Computed values

Compound  System  Theory  Remark  Quadrupole coupling C_Q of ⁷¹Ga [MHz]  Field-gradient asymmetry η
glassy InGaZnO₄  Ga atom (bonded to 5 O; 3.54 Å from the defect) at an O vacancy holding one H (charge -1; as H on metal; the missing O was bonded to 2 In, 1 Ga and 1 Zn; nearest metals In at 2.1 Å, Ga at 2.1 Å, Zn at 2.2 Å, In at 2.3 Å and Zn at 3.3 Å)  r2SCAN  such values missed their lab check; a learned potential made the glass; it may ionize in a larger cell; metals trap two of the electrons, and in HSE06 such forms are almost never as stable as charge +1  -14.4  0.80